compound; symmetry; case; method; result
CGe₅Si₂; P3m1; uniaxial strain ε = +1.5% along [112̄0]; HSE; "strain-induced change in total energy 1.975 meV/atom; uniaxial tensile stress (negative in compression) 2.182 GPa"
Ti₄W₅; P3̄m1; -; HSE; ΔHf 0.09 eV/atom